## InPd<sub>3</sub>Ba<sub>4</sub> (Pmm2, No. 25)
r2SCAN results
interband ε<sub>2</sub> at 0.5 eV: 41
interband ε<sub>2</sub> at 0.75 eV: 26
interband ε<sub>2</sub> at 1 eV: 17
interband ε<sub>2</sub> at 1.25 eV: 16
interband ε<sub>2</sub> at 1.5 eV: 13
interband ε<sub>2</sub> at 2 eV: 11

## SnAs<sub>2</sub> (Pa-3, No. 205)
r2SCAN+rVV10 results
interband ε<sub>2</sub> at 0.5 eV: 32
interband ε<sub>2</sub> at 0.75 eV: 19
interband ε<sub>2</sub> at 1 eV: 14
interband ε<sub>2</sub> at 1.25 eV: 12
interband ε<sub>2</sub> at 1.5 eV: 15
interband ε<sub>2</sub> at 2 eV: 24

## Cu<sub>2</sub>La<sub>2</sub>GeSi (P-6m2, No. 187)
r2SCAN results
interband ε<sub>2</sub> at 0.5 eV: 7.2
interband ε<sub>2</sub> at 0.75 eV: 21
interband ε<sub>2</sub> at 1 eV: 30
interband ε<sub>2</sub> at 1.25 eV: 32
interband ε<sub>2</sub> at 1.5 eV: 20
interband ε<sub>2</sub> at 2 eV: 14

## Sc2V2C3 (C2/m)
r2SCAN results
interband ε<sub>2</sub> at 3 eV: 11
interband ε<sub>2</sub> at 5 eV: 10

## GaRu<sub>2</sub>Sc (Fm-3m, No. 225)
r2SCAN results
interband ε<sub>2</sub> at 0.5 eV: 146
interband ε<sub>2</sub> at 0.75 eV: 47
interband ε<sub>2</sub> at 1 eV: 27
interband ε<sub>2</sub> at 1.25 eV: 23
interband ε<sub>2</sub> at 1.5 eV: 9.2
interband ε<sub>2</sub> at 2 eV: 4.4

## Pd<sub>7</sub>As<sub>2</sub>Te (I4/mmm, No. 139)
r2SCAN results
interband ε<sub>2</sub> at 3 eV: 12
interband ε<sub>2</sub> at 5 eV: 6.0

## Zn<sub>3</sub>AuPt<sub>2</sub>Hf<sub>3</sub> (P-62m, No. 189)
r2SCAN results
interband ε<sub>2</sub> at 3 eV: 13
interband ε<sub>2</sub> at 5 eV: 9.8

## AlRh<sub>4</sub>La<sub>2</sub>Ge<sub>3</sub> (P-4m2, No. 115)
r2SCAN results
interband ε<sub>2</sub> at 3 eV: 12
interband ε<sub>2</sub> at 5 eV: 7.8

## Ga<sub>8</sub>ZnAu<sub>2</sub> (C2/m, No. 12)
r2SCAN results
interband ε<sub>2</sub> at 0.5 eV: 127
interband ε<sub>2</sub> at 0.75 eV: 82
interband ε<sub>2</sub> at 1 eV: 62
interband ε<sub>2</sub> at 1.25 eV: 54
interband ε<sub>2</sub> at 1.5 eV: 46
interband ε<sub>2</sub> at 2 eV: 33

## YNi2Cu3 (P6/mmm)
r2SCAN results
interband ε<sub>2</sub> at 0.5 eV: 169
interband ε<sub>2</sub> at 0.75 eV: 59
interband ε<sub>2</sub> at 1 eV: 31
interband ε<sub>2</sub> at 1.25 eV: 27
interband ε<sub>2</sub> at 1.5 eV: 20
interband ε<sub>2</sub> at 2 eV: 17

## SrPt2GaSi (P4/nmm)
r2SCAN results
interband ε<sub>2</sub> at 0.5 eV: 81
interband ε<sub>2</sub> at 0.75 eV: 59
interband ε<sub>2</sub> at 1 eV: 38
interband ε<sub>2</sub> at 1.25 eV: 22
interband ε<sub>2</sub> at 1.5 eV: 16
interband ε<sub>2</sub> at 2 eV: 11

## InAu<sub>6</sub>Zr (Pmm2, No. 25)
r2SCAN results
interband ε<sub>2</sub> at 0.5 eV: 77
interband ε<sub>2</sub> at 0.75 eV: 61
interband ε<sub>2</sub> at 1 eV: 44
interband ε<sub>2</sub> at 1.25 eV: 31
interband ε<sub>2</sub> at 1.5 eV: 26
interband ε<sub>2</sub> at 2 eV: 20

## InNiZr (P-62m, No. 189)
r2SCAN results
interband ε<sub>2</sub> at 0.5 eV: 14
interband ε<sub>2</sub> at 0.75 eV: 34
interband ε<sub>2</sub> at 1 eV: 25
interband ε<sub>2</sub> at 1.25 eV: 28
interband ε<sub>2</sub> at 1.5 eV: 25
interband ε<sub>2</sub> at 2 eV: 29

## GaRhCa<sub>2</sub> (R3m, No. 160)
r2SCAN+rVV10 results
interband ε<sub>2</sub> at 0.5 eV: 83
interband ε<sub>2</sub> at 0.75 eV: 20
interband ε<sub>2</sub> at 1 eV: 8.1
interband ε<sub>2</sub> at 1.25 eV: 8.8
interband ε<sub>2</sub> at 1.5 eV: 12
interband ε<sub>2</sub> at 2 eV: 8.4

## In<sub>8</sub>Au<sub>2</sub>Pt<sub>3</sub> (Cmmm, No. 65)
r2SCAN results
interband ε<sub>2</sub> at 0.5 eV: 84
interband ε<sub>2</sub> at 0.75 eV: 58
interband ε<sub>2</sub> at 1 eV: 42
interband ε<sub>2</sub> at 1.25 eV: 28
interband ε<sub>2</sub> at 1.5 eV: 22
interband ε<sub>2</sub> at 2 eV: 20

## Ga<sub>12</sub>Pd<sub>6</sub>Ca (R-3m, No. 166)
r2SCAN results
interband ε<sub>2</sub> at 3 eV: 13
interband ε<sub>2</sub> at 5 eV: 6.4

## GaCu<sub>3</sub>Ge (Pmmn, No. 59)
r2SCAN results
interband ε<sub>2</sub> at 0.5 eV: 75
interband ε<sub>2</sub> at 0.75 eV: 47
interband ε<sub>2</sub> at 1 eV: 53
interband ε<sub>2</sub> at 1.25 eV: 38
interband ε<sub>2</sub> at 1.5 eV: 34
interband ε<sub>2</sub> at 2 eV: 22

## In<sub>4</sub>AgPd<sub>2</sub>Ba (R-3m, No. 166)
r2SCAN results
interband ε<sub>2</sub> at 0.5 eV: 63
interband ε<sub>2</sub> at 0.75 eV: 33
interband ε<sub>2</sub> at 1 eV: 18
interband ε<sub>2</sub> at 1.25 eV: 20
interband ε<sub>2</sub> at 1.5 eV: 17
interband ε<sub>2</sub> at 2 eV: 12

## Au<sub>4</sub>AgBa<sub>2</sub>Ge<sub>3</sub> (P-4m2, No. 115)
r2SCAN results
interband ε<sub>2</sub> at 3 eV: 8.4
interband ε<sub>2</sub> at 5 eV: 5.8

## Sn<sub>2</sub>CuNi (P-3m1, No. 164)
r2SCAN results
interband ε<sub>2</sub> at 3 eV: 13
interband ε<sub>2</sub> at 5 eV: 6.2

## Rh<sub>3</sub>NiSc<sub>4</sub> (P4/mmm, No. 123)
r2SCAN results
interband ε<sub>2</sub> at 3 eV: 7.6
interband ε<sub>2</sub> at 5 eV: 13

## Ba2Au4In3Ge (P-4m2)
r2SCAN results
interband ε<sub>2</sub> at 3 eV: 5.9
interband ε<sub>2</sub> at 5 eV: 6.3

## ZrHfCa<sub>2</sub>As<sub>4</sub> (P2/m, No. 10)
r2SCAN results
interband ε<sub>2</sub> at 0.5 eV: 2.1
interband ε<sub>2</sub> at 0.75 eV: 0.61
interband ε<sub>2</sub> at 1 eV: 4.7
interband ε<sub>2</sub> at 1.25 eV: 21
interband ε<sub>2</sub> at 1.5 eV: 21
interband ε<sub>2</sub> at 2 eV: 16

## Al<sub>5</sub>W<sub>2</sub> (P4/mbm, No. 127)
r2SCAN results
interband ε<sub>2</sub> at 0.5 eV: 65
interband ε<sub>2</sub> at 0.75 eV: 60
interband ε<sub>2</sub> at 1 eV: 37
interband ε<sub>2</sub> at 1.25 eV: 36
interband ε<sub>2</sub> at 1.5 eV: 28
interband ε<sub>2</sub> at 2 eV: 20

## CaNi2Zn3 (P6/mmm)
r2SCAN results
interband ε<sub>2</sub> at 0.5 eV: 86
interband ε<sub>2</sub> at 0.75 eV: 41
interband ε<sub>2</sub> at 1 eV: 31
interband ε<sub>2</sub> at 1.25 eV: 18
interband ε<sub>2</sub> at 1.5 eV: 14
interband ε<sub>2</sub> at 2 eV: 13

## Zn<sub>4</sub>AuLa<sub>2</sub>Si<sub>3</sub> (P-4m2, No. 115)
r2SCAN results
interband ε<sub>2</sub> at 3 eV: 17
interband ε<sub>2</sub> at 5 eV: 7.7

## BaZn6Ge2 (P4/mmm)
r2SCAN results
interband ε<sub>2</sub> at 3 eV: 23
interband ε<sub>2</sub> at 5 eV: 3.9

## Ga<sub>4</sub>Au<sub>3</sub>Ba<sub>2</sub>Ge (P-4m2, No. 115)
r2SCAN results
interband ε<sub>2</sub> at 0.5 eV: 82
interband ε<sub>2</sub> at 0.75 eV: 67
interband ε<sub>2</sub> at 1 eV: 36
interband ε<sub>2</sub> at 1.25 eV: 32
interband ε<sub>2</sub> at 1.5 eV: 26
interband ε<sub>2</sub> at 2 eV: 17

## NiTa<sub>4</sub>P (I422, No. 97)
r2SCAN results
interband ε<sub>2</sub> at 3 eV: 19
interband ε<sub>2</sub> at 5 eV: 12

## ZnCo<sub>6</sub>Fe (P-6m2, No. 187)
r2SCAN results
interband ε<sub>2</sub> at 0.5 eV: 133
interband ε<sub>2</sub> at 0.75 eV: 51
interband ε<sub>2</sub> at 1 eV: 39
interband ε<sub>2</sub> at 1.25 eV: 28
interband ε<sub>2</sub> at 1.5 eV: 26
interband ε<sub>2</sub> at 2 eV: 26

## VMo3Ga2C2 (P3m1)
r2SCAN results
interband ε<sub>2</sub> at 3 eV: 19
interband ε<sub>2</sub> at 5 eV: 9.9

## Pd<sub>9</sub>Ca<sub>3</sub>B<sub>2</sub>As (P-3m1, No. 164)
r2SCAN results
interband ε<sub>2</sub> at 3 eV: 8.1
interband ε<sub>2</sub> at 5 eV: 4.7